Computed values

WO2I2 adsorbed on W(110) by rev-vdW-DF2 (remark: some starts fell apart, so it may be short-lived) => shortest W-W bond length at the adsorbate/surface interface 2.65 Å, d_min(I–W), adsorbate I to surface W 2.86 Å, d_min(O–W), adsorbate O to surface W 1.98 Å, length of the longest W-I bond within the adsorbed species 3.18 Å, length of the longest W-O bond within the adsorbed species 1.88 Å